First-principles data

[r²SCAN on HSE06 geometries] 4H-SiC, point defect Zn_Si, 4H polytype, charge 0, spin 1, on the hexagonal site of Si, about Cs symmetry, nucleus: Si with 4 C at 1.87 to 1.90 Å, 1.87 Å from the atom with the most spin: local spin population from Voronoi analysis = 0.006 electrons
[r²SCAN on HSE06 geometries] diamond cubic Si (Fd-3m), Ta on Si's site, charge 0, spin 1/2, about D2d symmetry, nucleus: Si with 4 Si at 2.35 to 2.36 Å, 3.9 Å from the atom with the most spin, mean of 8 alike: local spin population from Voronoi analysis = 0.014 electrons
[DD-PBE0 on HSE06 geometries] m-HfO2, La_Hf-V_O complex, charge +2, spin 1/2, on the O site with 3 Hf at a mean 2.08 Å, about C1 symmetry, nucleus: Hf with 7 O at 2.03 to 2.59 Å, 2.59 Å from the atom with the most spin: local spin population from Voronoi analysis = -0.003 electrons